Calculated properties

Task: estimate the r2SCAN result for a Ga atom (bonded to 4 O; 3.51 Å from the defect) at an O vacancy (charge 0; the missing O was bonded to 3 Ga; nearest metals Ga at 1.4 Å, Ga at 1.6 Å, Ga at 2.0 Å, Ga at 2.8 Å and Zn at 3.1 Å) in a-GaZnO (Ga:Zn = 5:1) (remark: such values missed their lab check; a learned potential made the glass).
Answer: ⁷¹Ga C_Q 17.3 MHz and electric field gradient asymmetry parameter 0.46

Task: estimate the r2SCAN with semicore states result for a Ga atom (bonded to 5 O at 1.88 to 1.98 Å) in amorphous In-Ga-Zn oxide (In:Ga:Zn = 1:4:1) (defect-free, quenched sample 4) (remark: such values missed their lab check; a learned potential made the glass; the sign means little, as η is near 1).
Answer: ⁷¹Ga C_Q -16.3 MHz

Q: What does LAK on r2SCAN geometries give for a Ga atom (bonded to 5 O at 1.84 to 2.05 Å) in a-InGaO (In:Ga = 2:1) (defect-free, melt-quenched sample 8) (remark: such values missed their lab check; a learned potential made the glass)?
A: The ⁷¹Ga C_Q is -11.1 MHz.

Q: What does r2SCAN with semicore states give for a Ga atom (bonded to 6 O at 1.87 to 2.25 Å) in a-InGaO (In:Ga = 1:2) (defect-free, melt-quenched sample 6) (remark: such values missed their lab check; a learned potential made the glass)?
A: The ⁷¹Ga C_Q is -29.5 MHz.

Task: estimate the HSE06 on r2SCAN geometries result for a Ga atom (bonded to 5 O; to 4 O without the defect; 3.95 Å from the defect) at an O vacancy (charge +2; the missing O was bonded to 2 Ga and 1 Zn; nearest metals Zn at 2.2 Å, Ga at 2.9 Å, Ga at 3.4 Å, Ga at 3.4 Å and Zn at 3.4 Å) in a-GaZnO (Ga:Zn = 2:1) (remark: such values missed their lab check; a learned potential made the glass; includes a lasting rearrangement of the glass).
Answer: ⁷¹Ga C_Q -16.9 MHz

Q: What does LAK on r2SCAN geometries give for a Ga atom (bonded to 6 O; to 5 O without the defect; 3.90 Å from the defect) at interstitial H (charge -1; as H on metal; nearest metals Ga at 1.5 Å, Ga at 2.2 Å, Ga at 2.7 Å, Ga at 2.8 Å and Ga at 2.9 Å) in amorphous form of Ga2O3 (remark: such values missed their lab check; a learned potential made the glass; usually not the lowest form at this charge)?
A: The ⁷¹Ga C_Q is -10.7 MHz.

Task: estimate the r2SCAN result for a Ga atom (bonded to 5 O; 3.69 Å from the defect) at interstitial H (charge +1; as a hydroxyl; nearest metals Zn at 2.5 Å, Ga at 2.6 Å, In at 2.6 Å, In at 2.7 Å and In at 2.7 Å) in a-InGaZnO (In:Ga:Zn = 2:3:1) (remark: such values missed their lab check; a learned potential made the glass).
Answer: ⁷¹Ga C_Q -14.0 MHz and electric field gradient asymmetry parameter 0.73

Q: What does LAK on r2SCAN geometries give for a Ga atom (bonded to 4 O; 2.89 Å from the defect) at an O vacancy holding two H (charge +2; as one H on metal and a hydroxyl; the missing O was bonded to 1 Ga and 3 Zn; nearest metals Zn at 1.7 Å, Zn at 2.0 Å, Zn at 2.9 Å, Ga at 3.0 Å and Zn at 3.1 Å) in a-GaZnO (Ga:Zn = 1:2) (remark: such values missed their lab check; a learned potential made the glass; includes a lasting rearrangement of the glass)?
A: The ⁷¹Ga C_Q is -14.1 MHz.

Task: estimate the r2SCAN result for a Ga atom (bonded to 4 O; 3.82 Å from the defect) at an O vacancy holding one H (charge +1; as H on metal; the missing O was bonded to 3 Ga; nearest metals Ga at 1.9 Å, Ga at 2.4 Å, Ga at 2.8 Å, Zn at 2.9 Å and Zn at 3.4 Å) in a-GaZnO (Ga:Zn = 1:1) (remark: such values missed their lab check; a learned potential made the glass).
Answer: ⁷¹Ga C_Q 23.8 MHz and electric field gradient asymmetry parameter 0.57

Q: What does HSE06 on r2SCAN geometries give for a Ga atom (bonded to 4 O; 3.91 Å from the defect) at an O vacancy (charge +2; the missing O was bonded to 4 In; nearest metals In at 2.2 Å, In at 2.5 Å, In at 2.5 Å, In at 2.6 Å and In at 3.1 Å) in a-InGaZnO (In:Ga:Zn = 4:1:1) (remark: such values missed their lab check; a learned potential made the glass)?
A: The ⁷¹Ga C_Q is -8.9 MHz.

Task: estimate the r2SCAN result for a Ga atom (bonded to 4 O; 3.44 Å from the defect) at an O vacancy (charge +2; the missing O was bonded to 2 Ga and 1 Zn; nearest metals Ga at 2.0 Å, Zn at 2.2 Å, Ga at 2.2 Å, Ga at 2.9 Å and Ga at 2.9 Å) in a-InGaZnO (In:Ga:Zn = 1:3:2) (remark: such values missed their lab check; a learned potential made the glass).
Answer: ⁷¹Ga C_Q 14.0 MHz and electric field gradient asymmetry parameter 0.77

Task: estimate the r2SCAN result for a Ga atom (bonded to 4 O and 1 H; to 4 O without the defect; 1.79 Å from the defect) at interstitial H (charge -1; as H on metal; nearest metals Zn at 1.6 Å, Ga at 1.8 Å, In at 3.1 Å, In at 3.3 Å and In at 3.3 Å) in a-InGaZnO (In:Ga:Zn = 3:1:1) (remark: such values missed their lab check; a learned potential made the glass; usually not the lowest form at this charge).
Answer: ⁷¹Ga C_Q 15.5 MHz and electric field gradient asymmetry parameter 0.47